Calculated properties

Formula, System, Theory, Absolute Seebeck coefficient S(T = 300 K) at doping level N = 1e+18 cm⁻³ [μV/K], Absolute Seebeck coefficient S(T = 300 K) at doping level N = 1e+19 cm⁻³ [μV/K], Absolute Seebeck coefficient S(T = 300 K) at doping level N = 1e+20 cm⁻³ [μV/K], Absolute Seebeck coefficient S(T = 300 K) at doping level N = 1e+21 cm⁻³ [μV/K]
ε-gallium selenide, electron transport, r2SCAN with spin–orbit coupling, -455, -290, -151, -47